compound, case, functional, remark, minimum bond distance r_min(Ni–Al) [Å], maximum Ni–Al bond length [Å], shortest Ni-Ni bond distance [Å], max. Ni-Ni bond distance [Å], d(Ni–Ga_ads) [Å]
clean NiAl(110) slab, "surface Ni atom (bonded to 6 Al and 4 Ni, and to Ga of the adsorbate; 0.2 Å below the adsorbate-free surface's top heavy atom; one of 2 alike) beside reacted GaEt3 (split into C4H10Ga (on Al and Ni) and C2H5 (on Al and Ni)), areal coverage of 1.08 per square nanometer", r²SCAN+rVV10, other products may be lower, 2.39, 2.50, 2.75, 2.93, 2.51